Simulation summary

PbSn2Si [No. 11], (010) surface plane, film thickness 6.7 Å / DFT (PBEsol) / mean density of states in a window of roughly ±0.2 eV centred on E_F 0.353 states/eV per atom
MnNa2Cl4 [No. 55], (010) surface plane, film thickness 17.6 Å / DFT (PBEsol) / conduction band minimum below the vacuum level 3.3 eV
Ru, (10-10) surface plane, film thickness 9.3 Å / DFT (PBE) / mean density of states in a window of roughly ±0.2 eV centred on E_F 1.325 states/eV per atom
SnSi3CGe3 [No. 8], (010) surface plane, film thickness 9.5 Å / DFT (PBE) / average nearest-neighbor distance 2.195 Å / slab thickness d between the centres of the outermost atoms 8.652 Å / shortest interatomic distance 1.792 Å
CoRh [No. 166], (10-11) surface plane, film thickness 9.0 Å / DFT (PBE) / work function 4.5 eV
Al3GaZnMg5O12 [No. 8] / MACE-MPA-0 (machine-learned potential) / volume per atom 11 A^3/atom
Al2Ga2GeO8 [No. 12], (001) surface plane, film thickness 15.2 Å / r2SCAN meta-GGA / IP 7.0 eV
Pd / DFT (PBE) (remark: doubtful) / mean density of states in a window of roughly ±0.4 eV centred on E_F 1.581 states/eV per atom
SnSi2Ge3 [No. 156], neutral Si antisite on the Ge site (next to 3 Si and 1 Sn), 24 atoms per supercell / vdW-DF-C09 / mean density of states in a window of roughly ±0.4 eV centred on E_F 0.079 states/eV per atom
TaTiCN [No. 160], N-site O, 14.3% O substitution / DFT (PBEsol) (remark: doubtful: the average over energy may be far from the value at the Fermi level itself, and can even change the other way) / mean density of states in a window of roughly ±0.4 eV centred on E_F 0.338 states/eV per atom
FeCrB8 [No. 10], (110) surface plane, film thickness 5.0 Å / DFT (PBE) (remark: doubtful) / work function 5.1 eV
rock-salt HfN, (001) surface plane, film thickness 11.2 Å / DFT (PBEsol) / specific surface energy 1.7 J/m^2
Al5P3As2 [No. 44], (100) surface plane, film thickness 3.9 Å / DFT (PBE) (remark: doubtful: it includes the strain energy of another functional's geometry) / specific surface energy 0.6 J/m^2
TiZrN2 [No. 156], neutral N self-interstitial, 36-atom supercell, referenced to the pure elements / rSCAN (remark: doubtful: it includes the strain energy of another functional's geometry) / formation enthalpy 2.9 eV
perovskite NiKF3 [No. 221], neutral K vacancy, 40 atoms per supercell / r2SCAN meta-GGA (remark: doubtful) / net spin magnetic moment per cell 0.000 μ_B / highest spin moment of any atom 1.753 μ_B
TiN, (001) surface plane, film thickness 4.2 Å / DFT (PBEsol) / specific surface energy 1.6 J/m^2